Calculated properties

Crystal; Symmetry; Case; Functional; Remark; Result
VCr2CdO6; R3; uniaxial strain ∥ [11-20]: +3%; r2SCAN+rVV10; -; maximum local spin moment 2.573 Bohr magnetons
Sn3Ge12C; P3m1; -; DFT (r2SCAN); -; calculated band gap 0.0 eV
UGe3; Pm-3m; -; rVV10; -; "elastic stiffness coefficient c44 68.47 GPa; VRH Poisson's ratio 0.265; longitudinal wave speed cL in a polycrystal 4.180 km s⁻¹; isotropic aggregate VS 2.362 km s⁻¹; Debye temperature derived from elastic moduli 291.9 K"
PbCuHf; Pnma; (100) plane strained biaxially by -1%; DFT (r2SCAN); -; "D(E) averaged from about 0.4 eV below to about 0.4 eV above EF 0.494 states/eV per atom; strain energy Es 1.954 meV/atom; average of the two in-plane principal stresses (tension taken as positive) -1.582 GPa"
Zr2Au4Ga3; C2/m; -; hybrid DFT (HSE06); -; calculated band gap 0.0 eV
Ir7Mn; I4/mmm; -; SevenNet-l3i5 (machine-learned potential); -; E_f -0.1 eV/atom
InTe2; Pa-3; -; DFT-LDA; doubtful: it includes the strain energy of another functional's geometry; E_f 0.0 eV/atom
ordered Ge0.75Si0.25; P21/m; (001) plane strained biaxially by -1%; DFT (PBEsol); -; volume 22 Å³/atom
Zn2Cd2S2SeTe; Aem2; -; PBE0; doubtful: it includes the strain energy of another functional's geometry; E − E(C2 ordering) 7.224 meV/atom
Al4Cu3La2Mg; P-4m2; -; DFT (PBEsol); -; E_f -0.3 eV/atom
In3Rh; Pnma; -; MACE-MPA-0 (machine-learned potential); -; "arithmetic mean of the Voigt and Reuss shear moduli 30.13 GPa; polycrystalline Young's modulus (Hill) 80.39 GPa; energy per atom referenced to the P42/mnm structure 15.00 meV/atom; VRH Poisson's ratio 0.334; longitudinal wave speed cL in a polycrystal 3.723 km s⁻¹; isotropic aggregate VS 1.859 km s⁻¹"
CuGdMg2; I4/mmm; -; DFT (PBEsol); -; "mass per unit volume 5.571 g/cm3; mean nearest-neighbour (NN) spacing 2.966 Å; unit-cell edge length a 4.832 Å; unit cell dimension c 6.878 Å; mean distance between the copper site and the 8 closest atoms 2.966 Å"